Calculated properties

At the DD-PBE0 on HSE06 geometries level, a complex of N substituting for O and Ti substituting for Hf in ordered Hf0.5Zr0.5O2 (space group Pc, no. 7) (polar orthorhombic phase, Hf and Zr in alternate (001) planes, charge 0, spin 1/2, on the O site with 2 Hf and 1 Zr at a mean 2.11 Å, about C1 symmetry, nucleus: Ti with 1 N at 1.94 Å and 6 O at 2.02 to 2.32 Å, part of the defect, 1.94 Å from the atom with the most spin) (remark: not checked against measurements; this charge is never the stable one) shows a quadrupole coupling eQVzz/h of ⁴⁷Ti of 32.3 MHz. According to HSE, a complex of S substituting for C and vanadium substituting for Si in 4H-SiC (in its lowest form at each charge) (remark: not checked against measurements) has a change in formation energy at a hydrostatic volume change of -1.5% (charge 0) of 314 meV, a change in formation energy at a hydrostatic volume change of +1.5% (charge 0) of -309 meV, a change in formation energy at -2% biaxial strain in the (001) plane (charge 0) of 1018 meV, a change in formation energy at +2% biaxial strain in the (001) plane (charge 0) of -1013 meV, a change in formation energy at -1% strain under uniaxial stress along [100] in the most favourable orientation (charge 0) of 193 meV and a change in formation energy at +1% strain under uniaxial stress along [100] in the most favourable orientation (charge 0) of -212 meV. At the r²SCAN level, an O atom (bonded to 2 In and 1 Ga; 2.96 Å from the defect) at interstitial H (charge -1; as a hydroxyl; nearest metals Zn at 2.4 Å, In at 2.5 Å, Zn at 2.7 Å, In at 2.8 Å and In at 3.0 Å) in non-crystalline In–Ga–Zn oxide with [In]:[Ga]:[Zn] = 4:1:1 (remark: such values missed their lab check; a learned potential made the glass; it may ionize in a larger cell; metals trap two of the electrons, and in HSE06 such forms are almost never as stable as charge +1) shows a quadrupole coupling C_Q of ¹⁷O of 4.90 MHz and a field-gradient asymmetry η of 0.61. According to RPBE ΔSCF on r2SCAN+rVV10 geometries, an N atom (in NH2; bonded to 2 H, and to 2 Al of the surface; one of 2 alike) of the adsorbed product of the step N2H4 → NH2* + NH2* (N2H4 dissociates at its N-N bond) on bare Al(111) surface (coverage 0.91 per nm²) (remark: its lab check passed, but had no case like this; the product may have lower forms) has a core-level N 1s binding energy (from the Fermi level, calibrated to one measured line) of 398.80 eV. At the HISS level, Ru on Zn's site in wurtzite ZnO (space group P63mc) (net spin 0 μB at charge +2 and 1 μB at charge +1, in a metastable form at charge +1) (remark: a lower electronic state was found; such barriers missed their lab check, and real ones can be far lower) shows a Marcus capture barrier (electron capture at charge +2) of 0.00 eV, a classical capture barrier from the configuration-coordinate curves (hole capture at charge +1) of 0.14 eV and a Marcus capture barrier (hole capture at charge +1) of 0.11 eV. According to r²SCAN, Bi migration by the vacancy mechanism in RhAl (space group Pm-3m) (on Al's site, paired with a vacancy of Al) has a Bader charge of Bi (at the transition state) of 0.44 e, a magnetic moment of Bi (at the transition state) of 0 μB, a relaxation volume (at the transition state) of 13.4 Å³, a shortest Bi-Rh distance (at the transition state) of 2.64 Å and a shortest Bi-Al distance (at the transition state) of 2.98 Å. According to r2SCAN with HSE06 band edges, Pd substituting for Ti in tetragonal perovskite TiBaO3 (remark: the perfect host is probably unstable at 0 K) has a zero phonon line (hole capture at charge -1) of 1.79 eV, a relaxation energy (hole capture at charge -1) of 0.94 eV, a mean phonon energy (hole capture at charge -1) of 60 meV, a lower bound on the Huang Rhys factor (hole capture at charge -1) of 15.7, a classical barrier to nonradiative capture (hole capture at charge -1) of 0.19 eV and an emission width at 300 K (hole capture at charge -1) of 0.62 eV. At the harmonic transition-state theory on r2SCAN+rVV10//rev-vdW-DF2 level, RhF(ads) → Rh(ads) + F(ads) on Zn-covered Rh(111) (11.9 Zn atoms/nm²) (1.01 nm² cell) (remark: the same calculation in rev-vdW-DF2 missed its lab check on clean surfaces' barriers; the slab's lower magnetic state isn't used) shows a log10 of the forward rate constant in s⁻¹ (200 °C) of 11.0, a log10 of the forward rate constant in s⁻¹ (300 °C) of 11.3 and a log10 of the forward rate constant in s⁻¹ (400 °C) of 11.4. According to DD-PBE0 on HSE06 geometries, Mg on B's site next to O on N's site in h-BN (space group P63/mmc) (at the measured lattice, charge -1, spin 1/2, about Cs symmetry) has a net spin on all the B atoms of 0.61 electrons, a net spin on all the Mg atoms of 0.17 electrons, a net spin on all the N atoms of 0.18 electrons and a net spin on all the O atoms of 0.04 electrons. According to a mean-field microkinetic model on RPBE//rev-vdW-DF2 (worse than guessing on published processes), thermal ALD of Cu on the (111) surface of Cu from Cu(P(CH3)3)(C5H5), then HCHO (doses: 10 Pa for 2 s then 100 Pa for 10 s, with 5 s purges) (remark: this model missed its lab check; the precursor already loosens a ligand as it lands; the model has no sink for the precursor's carbon, so any that stays limits growth; no growth of Cu; that may be false, as this functional puts deposition too far uphill) has a net Cu growth per cycle (100 °C) of 0.00 atoms/nm², a net Cu growth per cycle (200 °C) of 0.00 atoms/nm², a net Cu growth per cycle (300 °C) of 0.00 atoms/nm² and a net Cu growth per cycle (400 °C) of 0.00 atoms/nm². According to HSE, a complex of Y substituting for Hf and Y substituting for Hf in monoclinic HfO2 (charge -1, spin 1/2, about C1 symmetry, nucleus: Hf with 7 O at 2.05 to 2.21 Å, 2.09 Å from the atom with the most spin) (remark: a lower, rearranged state exists; the isotropic part lacks core polarization) has an isotropic ¹⁷⁷Hf hyperfine coupling a of -21.8 MHz and an axial ¹⁷⁷Hf hyperfine coupling b (A∥ = a + 2b) of -0.80 MHz. At the r2SCAN+rVV10 level, a lone In ad-atom directly on GaN(10-10), with no layer in between (remark: this method missed its lab check on barriers; the search for paths was incomplete; a saddle lies slightly off the traced path) shows a hopping diffusion barrier in the second easiest direction of 0.949 eV.